Computed values

Formula, Space group, Method, Calculated band gap [eV], experiment
PtZnLa2O6, P21/c, r²SCAN, 2.10, -
ordered Sr0.25Ca0.75NiS2O8, C2, HSEsol, 5.52, -
Al2BaSb2O7, R32, HSE, 4.39, -
CdIn4Sb4Se, R3m, r2SCAN+rVV10, 0.05, -
Mg4ThTi5O16, Cm, r2SCANh, 3.22, -
RhBi7Sb24S48, Cm, HSE, 1.41, -
wurtzite GaAs, P63mc, HSE, 1.44, GaAs (phase not stated): band gap 1.43 eV (low-temperature grown)
CuAu-ordered CuGaS2, P-4m2, HSE, 1.74, "CuGaS2 (chalcopyrite, I-42d): band gap 2.43 eV (direct)"
Bi4CaO9, P2/c, HSE, 2.17, -
β-dicobalt silicate, -, HSE, 3.91, -
ordered Mg0.25Cd0.75Te, Amm2, HSEsol, 1.83, -
Fe5In3Ge2, Cmcm, r²SCAN, 0.00, -